Computed values

rev-vdW-DF2 predicts that H adatom on Ir(111) precovered with 5.8 I atoms per nm² (1.03 nm² cell) (remark: this method missed its lab check on clean surfaces) has an energy of formation from H₂(g) of -0.48 eV and a ΔE_ads relative to the clean surface (positive = weaker adsorption) of 0.02 eV.
scalar-relativistic r2SCAN predicts that an isolated neutral C–Pb atom pair (lowest electronic state found, spin-unrestricted) has a N_α − N_β at R = 1.1 Å of 0.00, a N_α − N_β at R = 1.2 Å of 0.00, a N_α − N_β at R = 1.3 Å of 0.00, a N_α − N_β at R = 1.4 Å of 0.00, a N_α − N_β at R = 1.5 Å of 0.00 and a N_α − N_β at R = 1.6 Å of 0.00.
HSE06 predicts that substitutional Zn on the In site near the amorphous Al₂O₃/bixbyite In₂O₃(001) interface (3.9 Å into the bixbyite In2O3 from interface 1) (remark: one site in one model; a metastable level; this method missed its lab check) has an ε(+1/0) relative to the valence band maximum of bixbyite In₂O₃ of 0.98 eV and an ε(0/-1) relative to the valence band maximum of bixbyite In₂O₃ of 0.86 eV.
r2SCAN+rVV10 on r2SCAN geometries predicts that an additional lithium atom in an amorphous SiOCN matrix containing 11% hydrogen (mean over cells' lowest sites) (remark: not checked against measurements; the glass is a bond-switching model; charge or spin leaves the guest in some cells) has a charge-state transition level (+/0) referenced to the VBM of 3.59 eV.
HISS predicts that O-vacancy defect near the interface of an amorphous HfO₂ film on amorphous InGa₃Zn₂O₈ (2.0 Å into the amorphous HfO2 from interface 1) (remark: one site in one model; one charge is only metastable; includes a wider rearrangement of the stack; a lower structure may be missing; the same calculation in HSE06 missed its lab check) has a thermodynamic transition level ε(+2/+1) relative to the valence band maximum of amorphous InGa₃Zn₂O₈ of 5.98 eV and a thermodynamic transition level ε(+2/0) relative to the valence band maximum of amorphous InGa₃Zn₂O₈ of 5.39 eV.
r²SCAN predicts that a substitutional nitrogen impurity (N_O) in an amorphous oxide of In and Zn in the atomic ratio 1:5 (at an O site originally bonded to Zn at 1.94 Å, In at 2.09 Å, In at 2.25 Å, Fermi level at the conduction band minimum, against ½N2 and ½O2) (remark: a learned potential made the glass; not checked against measurements, and a related check on crystals missed; a single hole may be bound too weakly; one site in one model; may include the glass's own relaxation) has an E_f (q = 0) of 4.43 eV.
PBEsol on r2SCAN geometries gives the midpoint of the γ-line for 1/6[112̄] slip on (111) in a disordered fcc Cu₀.₆₆₇Zn₀.₃₃₃ solid solution (without segregation) (remark: not checked against measurements) a generalised stacking fault energy of 132 mJ/m².
binary-encounter-Bethe (BEB) theory on Hartree-Fock orbitals with an ωB97M-V threshold gives gaseous AlCl3(C2H4) (name: trichloro(ethylene)aluminium) (remark: not checked against measurements) an electron-impact ionisation rate coefficient for Maxwellian electrons at kT = 2 eV of 2.3e-16 m³/s, an electron-impact ionisation rate coefficient for Maxwellian electrons at kT = 3 eV of 2.4e-15 m³/s, an electron-impact ionisation rate coefficient for Maxwellian electrons at kT = 5 eV of 1.9e-14 m³/s and an electron-impact ionisation rate coefficient for Maxwellian electrons at kT = 10 eV of 1.1e-13 m³/s.
transition-state theory on optB88-vdW//r2SCAN+rVV10 gives the reaction HfI4 → HfI4* (between the inhibitors) at a full inhibitor layer of (dimethylamino)trimethylsilane (bound by SiMe3(NMe2) → SiC5H14N* + ½ H2; 2.0 per nm²) on clean tungsten (110) surface (1.48 nm² cell, gas at 10 Pa) (remark: not checked against measurements; from a constrained structure, not a true saddle; the inhibitors move aside, over an unknown barrier; the top may be a constrained point on the way into the layer; with estimated vibrations) an Arrhenius E_a of the reaction from the adsorbed state at 250 °C of 0.18 eV, a log10 of the rate constant from the adsorbed state in s⁻¹ at 250 °C of 11.6 and a log10 of the reaction probability at 250 °C of -1.3.
HSE06 gives the boron-vacancy pair (B_Si–V_C) in 4H-SiC (on the hexagonal site of C and the quasi-cubic site of Si, net spin 0 μB at charge +1 and 1 μB at charge 0, in a metastable form at charge +1) (remark: from an extrapolated curve; such barriers missed their lab check, and real ones can be far lower) an E_b,n (classical, CC diagram, q = +1 before capture) of 0.37 eV.
r²SCAN predicts that titanium at the coincidence-lattice interface between Ru(0001) and the Ta-terminated (0001) face of WC-type TaN (one solute atom per 1.01 nm², matched at 16:13 surface cells, rotated by 13.9°, TaN strained by 2.2% and 2.2%) (remark: this method missed its lab check; an idealized interface, with no sites tried inside the TaN; the host has moments that may be an artifact; the conductor would break within itself first) has a Rice-Wang change in cleavage work per impurity atom (negative when embrittling), impurity left on the Ru side of the cleaved interface of -0.39 eV and a change in the Griffith work of interfacial separation due to the solute (solute on the Ru fracture surface) of -0.06 J m-2.
transition-state theory on ωB97M(2)//PBE0-D3(BJ) predicts that the gas-phase reaction GaMe2Cl + NH3 → GaMeCl(NH2) + CH4 (remark: not checked against measurements; the barrier from the reactants' complex may be much higher) has a log10 k_eff (s⁻¹) per molecule at 100 Pa co-reactant pressure and 200 °C of -7.1, a log10 k_eff (s⁻¹) per molecule at 100 Pa co-reactant pressure and 300 °C of -5.3 and a log10 k_eff (s⁻¹) per molecule at 100 Pa co-reactant pressure and 400 °C of -4.1.
r2SCAN+rVV10 predicts that the band of the antisymmetric Si-O stretch of O bonded to two Si (the 2nd highest in wavenumber of 3 such; one mode per cell) on amorphous SiO2 with 2.1 OSiMe3 and 2.1 OH per nm² (1.5 nm² cell) (remark: such values missed their lab check in r2SCAN+rVV10; one small patch, and a learned potential made the glass) has a harmonic vibrational wavenumber ν̃ of 1081 cm-1 and an ω_harm (D in place of H) of 1082 cm-1.
ωB97X-D3(BJ) predicts that gaseous Rh(EtCp)(CO) (name: carbonyl(ethylcyclopentadienyl)rhodium) (remark: a ground state's spin is unsure) has a ZPE of 4.046 eV.
r2SCAN+rVV10 predicts that wurtzite-type Al₀.₆₇Sc₀.₃₃N containing Ge at 6.25% of cation sites and charge-balancing cation vacancies at 2.08% of cation sites (stress-free, one quasi-random Al28Sc16Ge3N48 cell, single domain) has a clamped-ion e33 of -0.51 C/m2, an e33, ionic part of 3.03 C/m2 and a frozen-ion elastic constant C33 of 369 GPa.
PBE0-D3(BJ) on r2SCAN+rVV10 geometries predicts that the reaction Si-O + H2O → Si-OH + H-O of one molecule with one Si-O bond in non-crystalline Al₂SiO₅ (at one 1.61 Å bond picked as typical, with the attacked Si bonded to 4 O, and the leaving O to 2 Si at an angle of 144° to the bond) (remark: barely checked against measurements; a learned potential made the glass; other bonds change too; probably about 0.2 eV too low, to judge by coupled cluster on molecules; the search is unsure in glasses with a metal; the highest of 2 saddles; includes the molecule's move from another atom, where it may react more easily; a higher saddle may lie on the way) has a transition-state energy above the molecule's lowest state beside the bond of 2.67 eV.
ωB97X-D3(BJ) gives gaseous LuBr2⁻ (singlet, anion of: lutetium dibromide) a Lu Hirshfeld charge of -0.12 e and a partial charge per Br atom (Hirshfeld) of -0.44 e.
optB88-vdW//rev-vdW-DF2 predicts that adsorbed CH₂CHC on Si–Ti-terminated C54-TiSi₂(131) (lattice constants ordered a < b < c) (remark: the same calculation in rev-vdW-DF2 missed its lab check) has a formation energy relative to CH₄(g) and H₂(g) of 2.50 eV.
G0W0@r2SCAN predicts that amorphous In-Ga-Zn oxide (In:Ga:Zn = 1:1:2) (remark: a learned potential made the glass; larger cells give narrower gaps) has a calculated gap with band-tail states included of 2.95 eV.
r²SCAN predicts that hydrogen hopping between interstitial positions in V (space group Im3̄m, no. 229) (at the highest saddle for diffusion in three dimensions, H next to 5 V) (remark: run without spin, though r2SCAN would give the crystal moments) has a lower vibrational energy ħω of H perpendicular to the migration path (host atoms fixed) of 143 meV and an upper local-mode energy ħω_⊥ of hydrogen transverse to the path (frozen host) of 252 meV.
RPBE on rescaled PBEsol geometries gives TiN(221) surface (space group Fm3̄m, no. 225) (unreconstructed, vicinal to N-ended (111), lowest-energy edge termination in PBEsol at midway chemical potentials, whose least coordinated atom is N with 3 neighbours, with 0.67 fewer N atoms per period than the crystal and its terraces would have) (remark: not checked against measurements) a surface formation energy (chemical potentials midway between the pure elements' limits) of 2.56 J m-2.
PBEsol on r2SCAN+rVV10 geometries predicts that a zero-bias MIM junction of FE Hf₀.₅Zr₀.₅O₂(001) (Pca2_1) with W(110) on both sides (8 cation planes thick, ordered alloy, bcc W strained to fit the film, abrupt single-domain model, polarization counted from cubic fluorite, with 1/2 O added for each outermost cation at its top interface, polarized away from the top interface) (remark: not checked against measurements; includes any change in the interface's reconstruction) has a relative formation energy ΔE_f (stoichiometric interface as zero, O₂ reservoir at 0 K, uncorrected) of -3.88 eV per O added.
rev-vdW-DF2 predicts that the reaction Ru(CH3C(O)CC(CH3)O)* → Ru* + CH3C(O)CC(CH3)O* on Al-terminated RuAl(100) (remark: this method puts whole depositions too far uphill) has a reaction energy relative to isolated adsorbed species, without coadsorbate interactions of -0.36 eV.
r2SCAN+rVV10 predicts that Re on free-standing 1L h-BN with an H-passivated single-ring hexavacancy, one H on each of its 6 edge atoms (remark: this method missed its lab check; the path didn't fully converge; a second code binds it more weakly) has a transition-state energy relative to the isolated atom, for passage through the sheet of -0.22 eV.
PBE0-D3(BJ) gives the gas-phase reaction Hf(NHiPr)(NMe2)3 → Hf(NMe2)3 + NHiPr (remark: not checked against measurements) a DH_298 (bond dissociation enthalpy) of 404.7 kJ/mol and a reaction entropy change at 298 K, 1 bar of 195 J/(mol K).
ωB97M-V/SMD//B3LYP-D4 predicts that the aqueous reaction H2O2 + SiH(OH)(GeH3)2 → H2O + Si(OH)2(GeH3)2 (undissociated molecules at 1 mol/L in pure water, no explicit solvent) (remark: checked against only a few measurements) has a reaction free energy at 25 °C of -433.7 kJ/mol and an electronic reaction energy of -449.9 kJ/mol.
r2SCAN with HSE06 band edges gives arsenic substituting for oxygen in zircon-type HfSiO₄ (in the growth that favours it most, with chemical potentials relative to the elements of 0 eV for As and -4.47 eV for O) (remark: not converged with the cell's size; not checked against measurements) a formation energy in the +2 charge state with the Fermi level at the valence band maximum of -0.43 eV, a formation energy in the +1 charge state with the Fermi level at the valence band maximum of 2.30 eV, a formation energy in the 0 charge state with the Fermi level at the valence band maximum of 5.50 eV, a formation energy in the -1 charge state with the Fermi level at the valence band maximum of 9.81 eV and a formation energy (E_F = E_g/2) of 5.50 eV.
optB88-vdW//rev-vdW-DF2 predicts that Zn(C₂H₅)(a) + MoOF₄(a) → Zn(C₂H₅)F(a) + MoOF₃(a) on a Mo(110) surface (remark: this method puts whole depositions too far uphill) has a reaction energy relative to isolated adsorbed species, without coadsorbate interactions of -0.12 eV.
rev-vdW-DF2 gives the band of the bend of OH bonded to two Sn (the higher in wavenumber of 2 such; 6 modes per cell) on hydroxylated rutile SnO2(110), with 4.7 terminal OH and 4.7 bridging OH per nm² (1.3 nm² cell) (remark: such values missed their lab check in r2SCAN+rVV10) an intensity-weighted mean harmonic frequency of 1186 cm-1.
r2SCAN on r2SCAN+rVV10 geometries predicts that a free-standing Hf₀.₅Zr₀.₅O₂ slab (parent phase: monoclinic P21/c, orientation: (111), cation layers: 3) (Hf and Zr in alternate planes, with 4 × (O replaced by 2 F) on each face per 49 Å² cell) (remark: not checked against measurements) has a surface formation energy (mean of both faces, relative to the crystal and free HF and H2O at 0 K) of -0.94 J m-2, an excess energy over the bulk monoclinic (P21/c) polymorph and free HF and H₂O molecules at 0 K of -477.4 meV per cation, a reaction energy relative to the bare film per O replaced by 2 F, consuming HF and releasing H₂O (negative if favorable) of -1.781 eV and a size of the vacuum-level shift from one face to the other of 0.02 eV.
rev-vdW-DF2//r2SCAN+rVV10 predicts that the reaction Ga(hfac)2* + F* + Hhfac(g) → Ga(hfac)3* + HF(g) at a top Ga atom (originally bonded to 5 F) on non-crystalline GaF₃ (1.39 nm² cell) (remark: not checked against measurements; a state may be metastable; crowded by its periodic images; one site of one small amorphous model) has a ΔE_rxn for the ligand-uptake step of 0.79 eV.
r2SCAN+rVV10 gives wurtzite-type AlN with zinc substituted on 8.33% and silicon on 8.33% of the cation sites ((0001) film at -1% biaxial strain, one quasi-random Al40Zn4Si4N48 cell, uniform polarization reversal through the layered hexagonal structure) (remark: not checked against measurements) a switching barrier E_b of 532.0 meV per formula unit, a total energy change on polarization reversal with the dopant configuration frozen of 0.7 meV per formula unit and a half of the polarisation reversal 2P_s along the c-axis of 141.2 μC/cm².